Computed values

According to r2SCAN meta-GGA, Sc₄Mg₃Fe (P4/mmm, tetragonal) has a max. atomic-sphere spin moment ms of 2.18 μ_B.

According to r2SCAN+rVV10, Ba₆Pt₂As (C2/m, monoclinic) has a logarithmic volume derivative of the magnetic moment of -3.49 and a modulus of hydrostatic compression of 12.6 GPa.

At the r2SCAN meta-GGA level, YbAu₂In₄ (P2₁/m, monoclinic) shows a nearest-neighbour Au–In distance of 2.81 Å and a nearest-neighbour Yb–In distance of 3.29 Å.

At the r2SCAN meta-GGA level, Li₇Sn₃ (P2₁/m, monoclinic) shows a DOS at EF of 0.16 per eV per atom.